DFT results

* Sr-adjacent fourfold vacancy in the HfO₂ lattice at a Δμ(O) of −1.9 eV: HSE06 (remark: Fermi level 2 eV below the conduction edge) defect formation energy (DFE) 3.62 eV